Computed values

Formula, Symmetry, Functional, Remark, Heat of formation [eV per atom]
Cl8 In1 K2 Tl1, I-4, PET-MAD-S 1.6 (machine-learned potential), -, -1.55
As2 Cd1 In2 P2 Si1, Fmm2, LDA, -, -0.17
Al1 C1 Ta1 Zr1, P-6m2, PET-MAD-S 1.6 (machine-learned potential), -, -0.68
Ag1 Ba1 Ge2 Si1, I4mm, HSE06, doubtful: it includes the strain energy of another functional's geometry, -0.28
Zr6NiIn2, P-62m, LDA, doubtful: it includes the strain energy of another functional's geometry, -0.28
Au1 Bi1 F4, I4_1/amd, HSE06, -, -1.66
Mg3Ga2O6, R3m, MACE-MPA-0 (machine-learned potential), -, -2.39
Al2 Ba2 Cu1 Zn1, P-6m2, PET-OMAD-S (machine-learned potential), -, -0.09
Al1 La1 Li2 O4, I-42m, RPA@r²SCAN, -, -3.01
Cd3 Hg1 Se3 Te3 Zn2, Cm, PBEsol+D3(BJ), doubtful: it includes the strain energy of another functional's geometry, -0.32
B1 Br2 Cd2 O3 Rb1, R32, GAM, doubtful: it includes the strain energy of another functional's geometry, -1.51
In4GaSb5, I-4, r²SCAN+SOC, doubtful: it includes the strain energy of another functional's geometry, -0.24
Ge1 Mg2 O8 Sn1 Zn2, C2/m, LDA, doubtful: it includes the strain energy of another functional's geometry, -2.27
Cl2 H2 K3 Na1 O2, Pm, LDA, doubtful: it includes the strain energy of another functional's geometry, -1.74
Sr3Sc2Cu2O5S2, I4/mmm, PBEsol, -, -2.49
Cu1 Pd1 W1, Cmcm, PET-OMat-S (machine-learned potential), -, 0.18